ωB97X-D3(BJ) predicts that the gas-phase silylation reaction SnCl₄ + Si₂Cl₆ → Sn(SiCl₃)Cl₃ + SiCl₄ has an interatomic distance R(Sn-Si) of the newly created bond in the first product of 2.52 Å, a BO_Mayer(Sn–Si) of the new bond in product 1 of 0.84, a Hirshfeld charge q(Sn) in the first product of 0.42 e, a new Si–Cl bond length in the second product of 2.02 Å, a MBO of the newly formed Si–Cl bond in product 2 of 1.25 and a net charge on Si in the second product from Hirshfeld population analysis of 0.34 e.